clean Pd(111) surface, Si atom (in SiH; bonded to H, and to 3 Pd of the surface) of the adsorbed product of the step SiH4 → SiH3* + H*, adsorbed at a surface density of 0.95 × 10¹⁴ per cm² | r2SCAN ΔSCF on r2SCAN+rVV10 geometries (remark: not checked against measurements; the product may have lower forms) | shift in Si 2p3/2 core ionisation energy (binding energy plus adsorbate-free surface work function) relative to silicon attached to 4 H in SiH4 gas: -1.97 eV | Si 2p3/2 binding-energy shift excluding final-state relaxation, with the pre-adsorption surface work function added (reference: Si bonded to 4 H in gas-phase SiH4): 1.87 eV | final-state (FS) term of the Si 2p3/2 CLS (ref. Si bound to 4 H in SiH4 gas, adsorbate-free surface WF added): -3.84 eV
bare Cu(111), Si atom (in SiH2; bonded to 2 H, and to 3 Cu of the surface) of the adsorbed product of the step SiH2Cl* → SiH2* + Cl* (earlier: SiH2Cl2 dissociates at its bond to Cl), coverage 1.14 per nm² | r2SCAN ΔSCF on r2SCAN+rVV10 geometries (remark: not checked against measurements; the product may have lower forms) | vacuum-referenced Si 2p3/2 binding-energy shift (work function of the adsorbate-free surface added) vs. gas-phase SiH2Cl2 (Si bonded to 2 H and 2 Cl): -4.93 eV | ΔEB(Si 2p3/2), initial-state part (vs. Si bound to 2 H and 2 Cl in gas-phase SiH2Cl2, adsorbate-free surface WF added): -0.96 eV | final-state (screening) part of the Si 2p3/2 shift (relative to Si bonded to 2 H and 2 Cl in gaseous SiH2Cl2, after adding the adsorbate-free surface's work function): -3.97 eV
amorphous HfO2 surface at a coverage of 6.7 F atoms per nm², Si atom (bonded to 3 H and N; one of 3 alike) of intact adsorbed trisilylamine, adsorbed at a surface density of 0.84 × 10¹⁴ per cm² | r2SCAN ΔSCF on r2SCAN+rVV10 geometries (remark: not checked against measurements; one small patch, and a learned potential made the glass; the surface is metastable, as it has a lower form) | Si 2p3/2 photoelectron binding-energy shift ΔEb, taking Si bonded to 3 H and N in gaseous SiH3(NSi2H6) as zero: 0.27 eV | initial-state part of the Si 2p3/2 binding-energy shift relative to Si bonded to 3 H and N in gas-phase SiH3(NSi2H6): 1.42 eV | Si 2p3/2 core-level shift, final-state (screening) term, referenced to Si bound to 3 H and N in gaseous SiH3(NSi2H6): -1.15 eV
hydroxylated (0001) surface of wurtzite ZnO with 5.6 bridging OH groups per nm², Si atom (bonded to H and 3 Cl, and to O of the surface) of intact adsorbed SiHCl3, adsorbed at a surface density of 0.92 × 10¹⁴ per cm² | HSE06 ΔSCF on r2SCAN+rVV10 geometries (remark: not checked against measurements; the slab has an unscreened polarization field; at best metastable, as a reacted form is lower; a bond of the surface opens) | Si 2p3/2 core-electron binding energy shift (ΔCEBE) from Si attached to H and 3 Cl in gaseous SiHCl3: -3.36 eV
GaAs(110), with one OH on each top Ga and one H on each top As, Si atom (in SiH3; bonded to 3 H, and to O of the surface) of the adsorbed product of the step O-H* + SiH3(NiPr2) → O-SiH3* + HNiPr2, coverage 0.74 per nm² | HSE06 ΔSCF on r2SCAN+rVV10 geometries (remark: not checked against measurements; the surface is metastable, as it has a lower form; the product may have lower forms) | Si 2p3/2 photoelectron binding-energy shift ΔEb, taking Si bonded to 3 H and N in gaseous SiH3(NiPr2) as zero: -0.59 eV
clean InAs(110) surface, Si atom (in C3H9Si; bonded to 3 C, and to As of the surface) of the adsorbed product of the step SiMe3(NMe2) → SiMe3* + NMe2*, adsorbed at a surface density of 0.64 × 10¹⁴ per cm² | PBEsol ΔSCF on r2SCAN+rVV10 geometries (remark: not checked against measurements; the product may have lower forms) | Si 2p3/2 binding energy shift with respect to Si bound to one N and 3 C in gaseous (dimethylamino)trimethylsilane: -0.94 eV
pristine (010) facet of β-phase Ga2O3, Si atom (in H5Si2; bonded to 3 H and Si) of reacted Si2H6 (split into H5Si2 (on O) and H (on Ga)), adsorbed at a surface density of 0.73 × 10¹⁴ per cm² | PBEsol ΔSCF on r2SCAN+rVV10 geometries (remark: not checked against measurements; the surface is metastable, as it has a lower form; other products may be lower) | ΔBE(Si 2p3/2) vs. Si bonded to 3 H and Si in Si2H6(g): 0.13 eV
clean Mo(110) surface, Si atom (in C4H11NSi; bonded to 2 H and N, and to 3 Mo of the surface) of reacted SiH3(NEt2) (split into C4H11NSi (on Mo) and 2 × H (on Mo)), adsorbed at a surface density of 0.89 × 10¹⁴ per cm² | PBEsol ΔSCF on r2SCAN+rVV10 geometries (remark: not checked against measurements; other products may be lower) | core-level Si 2p3/2 binding-energy shift (relative to Si bonded to 3 H and N in gaseous SiH3(NEt2), after adding the adsorbate-free surface's work function): -1.64 eV